DFT results

| Formula | System | Functional | Remark | Initial-state Zn 1s core-level binding energy shift relative to the Zn average in the defect-free film [eV] | Initial-state contribution to the Zn 1s binding energy shift, referenced to the same atom with no defect present [eV] |
|---|---|---|---|---|---|
| amorphous ternary oxide containing gallium and zinc in a mole ratio of 1 to 2 | Zn atom (bonded to 4 O; 3.26 Å from the defect) at an O vacancy holding two H (charge 0; as two H on metals; the missing O was bonded to 1 Ga and 3 Zn; nearest metals Ga at 1.8 Å, Zn at 2.1 Å, Zn at 2.2 Å, Zn at 3.1 Å and Zn at 3.2 Å) | r2SCAN | not checked against measurements; a learned potential made the glass; includes a lasting rearrangement of the glass; with the core hole its sign may differ | 0.15 | -0.13 |
| amorphous ternary oxide containing indium and zinc in a mole ratio of 1 to 3 | Zn atom (neighbours O at 1.95, 1.95, 2.00 and 2.10 Å; nearest metal Zn at 2.86 Å; 2.65 Å from the defect) at an O vacancy (charge +2; the missing O was bonded to 2 In and 1 Zn; nearest metals In at 2.4 Å, In at 2.4 Å, Zn at 2.7 Å, Zn at 3.0 Å and Zn at 3.4 Å) | r2SCAN | not checked against measurements; a learned potential made the glass; without the cell's charged background, about 0.2 eV higher per unit of positive charge; with the core hole its sign may differ | 0.16 | 0.39 |